First-principles data

ZrSeTe (Immm) (4.5 GPa) was studied in HSE06+D3(BJ), where its cell volume per atom equals 24 A^3/atom.